Calculated properties

Task: estimate the DFT-HSE06 result for a neutral vacancy on the strontium sublattice (V_Sr) (site 4 of 5) in Sr₁₄CaMg (No. 123) (32-site supercell, all Δμ = 0 relative to the elemental phases) (remark: doubtful: it includes the strain energy of another functional's geometry).
Answer: defect formation energy 1.11 eV